Simulation summary

| Formula | Symmetry | Theory | Result |
|---|---|---|---|
| monoclinic Na3Ba2PaTe6 | C2/m | r²SCAN+rVV10 | average Bader charge of Na 0.86 e; average Bader charge of Ba 1.39 e; average Bader charge of Pa 1.96 e; average Bader charge of Te -1.22 e |
| triclinic Ca2TiSnSi2O10 | P-1 | r²SCAN | absolute value of the nuclear quadrupole coupling constant of titanium 66.1 MHz; Ti NQR frequency ν_NQR (highest line) 14.1 MHz; Vzz(Sn) -14.5 ×10²¹ V/m²; EFG asymmetry parameter η at the Sn site 0.22; Vzz(Si) -0.97 ×10²¹ V/m²; EFG asymmetry parameter η at the Si site 0.66 |
| monoclinic Rb2TlInBr4 | P2/m | r²SCAN+rVV10 | calculated direct band gap with SOC 2.86 eV |
| Pd5Se2 | C2/c | r²SCAN | Vzz(Se) 2.23 ×10²¹ V/m²; EFG asymmetry parameter η at the Se site 0.57 |
| orthorhombic RhPt5In2 | Pbam | r²SCAN | ρ × λ (worst axis) 11.2 ×10⁻¹⁶ Ω m² |
| K3PuSi2O7 | Cmcm | HSE | calculated band gap Eg 2.82 eV |
| monoclinic Na3Sb3O6(AsO4)2 | P2_1/c | HSE | calculated band gap Eg 3.62 eV |
| cubic NaSrFeH6 | F-43m | r²SCAN | absolute value of the nuclear quadrupole coupling constant of strontium 7.46 MHz; Sr NQR frequency ν_NQR (highest line) 1.24 MHz; Vzz(Fe) -16.6 ×10²¹ V/m²; EFG asymmetry parameter η at the Fe site 0.00; Vzz(H) 0.87 ×10²¹ V/m²; EFG asymmetry parameter η at the H site 0.27 |
| cubic NaEuTl2 | Fm-3m | r²SCAN | Eu-5d N(EF) per eV per Eu atom 0.44; Eu-4f N(EF) per eV per Eu atom 0.53; Tl-6s N(EF) per eV per Tl atom 0.044; Tl-6p N(EF) per eV per Tl atom 0.53 |
| orthorhombic rubidium pentafluoroantimonate(III) | Cmcm | r²SCAN | shear elastic modulus 13.3 GPa; Young's modulus 33.8 GPa; Poisson's ratio 0.27; theoretical density 4.32 g/cm^3; hydrostatic bulk modulus 22.2 GPa; A^U 1.0 |
| SrMoF6 | R-3 | r²SCAN+U | rate of change of the band gap with pressure 43.2 meV/GPa; calculated derivative of the band gap with respect to ln V -0.17 eV; calculated volume deformation potential of the minimum direct band gap -0.16 eV; d ln μ/d ln V of the magnetic moment μ -0.01; hydrostatic bulk modulus 3.8 GPa |
| tetragonal Ag2ZrIn | P4mm | r²SCAN | absorptive part of the interband relative permittivity at 3 eV 19; absorptive part of the interband relative permittivity at 5 eV 6.7 |